{"compound": "Rh", "space_group": "#225", "system": "Mo impurity on the (111) surface, unreconstructed, with the B step (close-packed, with a triangular microfacet), on the vicinal (332) surface with terraces 12.3 Å wide, one Mo per 8.0 Å of step, with Mo in place of a top-layer Rh atom in the terrace's middle", "method": "DFT (PBEsol)", "height above the unrelaxed terrace [Å]": -0.10, "shortest Mo-Rh distance [Å]": 2.56}
{"compound": "Cu", "space_group": "#225", "system": "Ga impurity on the (111) surface, unreconstructed, with the A step (close-packed, with a square microfacet), on the vicinal (557) surface with terraces 12.4 Å wide, one Ga per 7.6 Å of step, with Ga as an adatom on the terrace, in an hcp hollow", "method": "DFT (PBEsol)", "height above the unrelaxed terrace [Å]": 1.89, "shortest Ga-Cu distance [Å]": 2.44}
{"compound": "Co", "space_group": "#225", "system": "atomic hydrogen adsorbed on the (111) surface, unreconstructed, with the B step (close-packed, with a triangular microfacet), on the vicinal (332) surface with terraces 11.3 Å wide, one H per 7.3 Å of step, with H in the terrace's middle, in an hcp hollow, bonded to 3 Co of the terrace", "method": "DFT (PBEsol)", "height above the unrelaxed terrace [Å]": 0.97, "shortest H-Co distance [Å]": 1.73}